[r²SCAN+rVV10] bare Pt(111), reaction Ru(dmpd)2 → C14H21Ru* + H* (by C-H scission; Ru(dmpd)2 = bis(2,4-dimethylpentadienyl)ruthenium), 1.07 nm² cell (remark: its electronic state is in doubt): QTAIM charge of the reacting C atom at the transition state = -0.17 e, QTAIM charge of the reacting H atom at the transition state = 0.05 e
[r²SCAN+rVV10] bare Mo(110), reaction Mo(CO)6 → Mo(CO)5* + CO* at a full inhibitor layer of N,N-dimethylaniline (bound by PhNMe2 → C8H10N* + ½ H2; 2.0 per nm²), less one molecule per cell,, 1.54 nm² cell (remark: an unconfirmed saddle): QTAIM charge of the reacting C atom at the transition state = 0.09 e
[r²SCAN+rVV10] bare Ru(0001), reaction Ru(EtCp)2 → C14H17Ru* + H* (by C-H scission; Ru(EtCp)2 = bis(ethylcyclopentadienyl)ruthenium) at a full inhibitor layer of 1,3-diisopropylimidazol-2-ylidene (bound by IiPr → C9H15N2* + ½ H2; 1.9 per nm²), 1.57 nm² cell: QTAIM charge of the reacting C atom at the transition state = -0.17 e, QTAIM charge of the reacting H atom at the transition state = -0.03 e
[r²SCAN+rVV10] bare tungsten(110), reaction Mo(C6H6)2 → C12H11Mo* + H* (by C-H scission) at a full inhibitor layer of butanethiol (bound by BuSH → C4H9S* + ½ H2; 6.1 per nm²), less one molecule per cell,, 1.48 nm² cell (remark: the inhibitors move aside, over an unknown barrier; the reference layer relaxed to a lower form): QTAIM charge of the reacting C atom at the transition state = -0.49 e, QTAIM charge of the reacting H atom at the transition state = -0.15 e
[r²SCAN+rVV10] bare cubic TaN(100), distorted, reaction HfCpCl3 → C5H4Cl3Hf* + H* (by C-H scission, on the surface's metal atoms; HfCpCl3 = trichloro(cyclopentadienyl)hafnium), 1.54 nm² cell (remark: the ideal slab's distortion is peculiar to this cell): QTAIM charge of the reacting C atom at the transition state = -0.49 e, QTAIM charge of the reacting H atom at the transition state = -0.11 e